DFT results

## K1 Te2 Ti1 [P6̄m2]
DFT-r2SCAN results
remark: the magnetic order is undecided
net magnetic moment μ: 0.00 μB/atom

## Sb3 Si1 Zr5 [P6₃/mcm]
DFT-r2SCAN results
energy released on F₂ uptake: 9.51 eV per molecule
gravimetric F₂ uptake in the first step: 8.9 %

## Cr1 Ge1 Hf1 [P6̄2m]
DFT-PBE results
max. atomic moment: 1.75 μ_B
μ0M: 0.39 T
abs((N_↑ − N_↓)/(N_↑ + N_↓)) at EF: 23 %
energy of the lowest non-ferromagnetic order relative to the ferromagnetic state: 57 meV per magnetic atom

## La1 O6 Rb1 Ti2 [Pmm2]
DFT-r2SCAN results
formation energy per atom: -3.30 eV atom⁻¹

## As4 Ti2 W3 [P4₂/m]
DFT-r2SCAN results
ρ: 10.11 g/cm³
energy above the lowest-energy combination of other phases: 35 meV atom⁻¹
atomization energy per atom: 5.44 eV atom⁻¹
DOS(EF): 0.34 per eV per atom

## Cu1 S7 Si1 Sm3 [P6₃]
r2SCANh results
ρ: 5.07 g/cm³
energy above the lowest-energy combination of other phases: -53 meV atom⁻¹
observed: density = 5.143 g/cm³ (hexagonal, calculated from X-ray cell)

## B1 Hf1 Lu1 Ru6 [F4̄3m]
DFT-r2SCAN results
net magnetic moment μ: 0.00 μB/atom

## H6 Li3 Ni1 [Fm3̄m]
DFT-r2SCAN results
net magnetic moment μ: 0.09 μB/atom

## Au1 F4 Rb1 [I4/mcm]
HSEsol results
calculated energy gap: 4.89 eV

## SrGa2Se4 [P4/nbm]
DFT-PBE results
ρ: 4.65 g/cm³
atomization energy per atom: 3.53 eV atom⁻¹

## La2 O9 Ti3 [P4/mmm]
r2SCAN+U results
atomic volume: 12.7 Å3/atom

## Ir1 Ni1 Sr1 [Imma]
DFT-r2SCAN results
formation energy per atom: -0.18 eV atom⁻¹